Calculated properties

crystal, symmetry, system, functional, remark, electron affinity [eV]
CdBr2, P63mc, "sheet, 1 layer", rVV10, -, 4.3
Cl2PtTe, -, "neutral Te vacancy (VTe) in a sheet, 32-atom host supercell", r2SCAN+D3(BJ)-ATM, doubtful, 5.1
monoclinic Pb3S2Se(010), "P21/m, #11", 6.3 Å thick, DFT-PBEsol, -, 4.0
cubic AgAt(110), "F-43m, #216", 7.0 Å thick, WC, -, 3.9